[r²SCAN] BeSrSbH in P3m1, #156, (11-20) surface plane, 12.6 Å thick layer: CBM depth below vacuum = 2.95 eV
[PBEsol] Ag2RbCl3, film, in (010) orientation,, thickness t ≈ 8 Å (ordered-cell indices), Na substitution at the outermost Ag sites: CBM depth below vacuum = 2.48 eV
[r²SCAN] BeZn3S4 in I-42m, (100) surface, 10.5 Å film: CBM depth below vacuum = 4.91 eV
[HSE06] Al2InAs2Sb in I-4m2, #119, (100) surface plane, 4.2 Å thick layer: CBM depth below vacuum = 3.43 eV